DFT results

According to HSE06 on r2SCAN geometries, an In atom (neighbours O at 2.01, 2.06, 2.20, 2.22 and 2.36 Å; nearest metal In at 3.08 Å; 2.27 Å from the defect) at an O vacancy (charge +1; the missing O was bonded to 1 In, 1 Ga and 2 Zn; nearest metals Ga at 1.8 Å, In at 2.3 Å, Zn at 2.3 Å, Zn at 2.5 Å and Zn at 3.4 Å) in a-In–Ga–Zn–O with cation ratio In:Ga:Zn = 4:1:1 (remark: not checked against measurements; a learned potential made the glass; it may ionize in a larger cell; this method's Ga and In couplings were 30 to 70% too small in two measured radicals; the isotropic part lacks core polarization; this form is never the stable one in HSE06) has an isotropic ¹¹⁵In HFCC of 230 MHz, a ¹¹⁵In hyperfine coupling tensor principal component (smallest in magnitude) of 207 MHz, a ¹¹⁵In A-tensor principal value (middle by absolute value) of 210 MHz and a largest-magnitude eigenvalue of the In-115 hyperfine matrix of 274 MHz.
At the ωB97M-V//PBE0-D3(BJ) level, the gas-phase reaction InCl3(AsH3) → InCl3 + AsH3 (remark: this method missed its lab check) shows a bond dissociation enthalpy (BDE) at 298 K of 54.1 kJ mol⁻¹, a Gibbs free energy of reaction at 298 K and 1 bar of 15 kJ mol⁻¹, a Gibbs free energy of reaction at 500 K and 1 bar of -14 kJ mol⁻¹ and a Gibbs free energy of reaction at 700 K and 1 bar of -43 kJ mol⁻¹.
At the HISS level, O vacancy in the vicinity of the a-InGaZnO4/a-SiO2 interface (1.6 Å from interface 1 in a-SiO2, coordinated by 2 Si and 1 Zn, E_F at the a-InGaZnO4 VBM, chemical potential referenced to O2 molecules) (remark: one site in one model; a nearby site is lower; a lower state of another sort isn't counted; not checked against measurements) shows an E_f (q = +1) of 4.34 eV.
According to r²SCAN, aluminum diffusion by exchange with a vacancy in cubic zirconium nitride (space group Fm-3m, No. 225) (on the N sublattice, in a pair with one N vacancy) (remark: not checked against measurements) has a solute–vacancy binding enthalpy at 0 K (positive when the pair is bound) of 0.24 eV.
At the HISS + transition-state theory with a kT/h prefactor level, an O vacancy near the interface of La-doped HfO2/SiO2 on Si(001) (0.2 Å into the amorphous HfO2 from interface 2, the first interface of SiO2 with HfO2, total charge +1, reaction: H in the O vacancy → the vacancy + H on a nearby anion) (remark: one path at one site in one model; not checked against measurements) shows a decadic logarithm of the forward rate constant in 1/s, corrected for zero-point energy, at 125 °C of -10.5 and a decadic logarithm of the forward rate constant in 1/s, corrected for zero-point energy, at 400 °C of -0.7.
At the r²SCAN level, a Ga atom (bonded to 4 O; 3.94 Å from the defect) at an O vacancy (charge 0; the missing O was bonded to 1 In and 2 Ga; nearest metals In at 1.5 Å, Ga at 1.8 Å, Ga at 2.5 Å, Ga at 3.4 Å and Ga at 3.7 Å) in amorphous oxide of In and Ga in the atomic ratio 1:5 (remark: not checked against measurements; a learned potential made the glass; with the core hole its sign may differ) shows an initial-state Ga 1s core-level shift (CLS) from the mean Ga binding energy in the defect-free film of -0.18 eV and an initial-state chemical shift of the Ga 1s XPS binding energy from the same atom's defect-free value of 0.06 eV.
At the r2SCAN+rVV10//rev-vdW-DF2 level, the surface reaction C2H5(ads) + O(ads) → C2H4(ads) + OH(ads) on Ir(111) (remark: the same calculation in rev-vdW-DF2 missed its lab check) shows an activation energy relative to the separately adsorbed reactants of 1.21 eV.
At the detailed balance with unit sticking on optB88-vdW//rev-vdW-DF2 level, SiBr4 adsorbed on Si-terminated HfSi(210) (axes b < c < a) (remark: the same calculation in rev-vdW-DF2 missed its lab check on binding energies) shows a log10 of the rate constant for desorption in s⁻¹ at 200 °C of 6.4, a log10 of the rate constant for desorption in s⁻¹ at 300 °C of 8.0 and a log10 of the rate constant for desorption in s⁻¹ at 400 °C of 9.2.
According to r²SCAN, a Ga atom (bonded to 4 O; to 5 O without the defect; 3.70 Å from the defect) at interstitial H (charge -1; as a hydroxyl; nearest metals Zn at 2.4 Å, Ga at 2.4 Å, Ga at 2.9 Å, Ga at 3.1 Å and Ga at 3.6 Å) in amorphous oxide of Ga and Zn in the atomic ratio 5:1 (remark: not checked against measurements; a learned potential made the glass; metals trap two of the electrons, and in HSE06 such forms are almost never as stable as charge +1; includes a lasting rearrangement of the glass; without the cell's charged background, about 0.2 eV higher per unit of positive charge; with the core hole its sign may differ) has an initial-state Ga 1s core-level shift (CLS) from the mean Ga binding energy in the defect-free film of 0.28 eV and an initial-state chemical shift of the Ga 1s XPS binding energy from the same atom's defect-free value of -0.02 eV.
At the optB88-vdW//r2SCAN+rVV10 level, (2,4-dimethylpentadienyl)(ethylcyclopentadienyl)ruthenium adsorbed on a full inhibitor layer of bis(dimethylamino)dimethylsilane (bound by SiMe2(NMe2)2 → SiC4H12N* + C2H6N*; 1.1 per nm²) on clean TiN(100) (1.78 nm² supercell) (remark: not checked against measurements; its electronic state is in doubt) shows a molecular ΔE_ads (negative for binding) of -0.87 eV.
According to r2SCAN+rVV10, the reaction RuO4 → RuO4* (with its Ru=O added across a bond of the surface's Si, which opens) on amorphous SiO2 functionalized with 4.1 Si-CH3 groups per square nanometer (1.45 nm² supercell) (remark: this method missed its lab check on barriers; a lower, reacted state exists; may include the release of crowding strain; one patch of a glass that a learned potential made; the slab may have a lower form) has an activation energy from the adsorbed state of 1.86 eV.
At the ωB97X-D3(BJ) level, gaseous GaH2(PH3) (name: dihydrido(phosphine)gallium) shows a Ga partial atomic charge (Hirshfeld) of 0.05 e, a Hirshfeld charge per terminal H on the central Ga atom of -0.14 e, a net charge on coordinated phosphine from Hirshfeld population analysis of 0.22 e, a Hirshfeld spin population on the Ga atom of 0.72, a Hirshfeld spin population on each terminal H atom bonded to the central Ga of 0.06 and a Hirshfeld spin population of the coordinated phosphine of 0.16.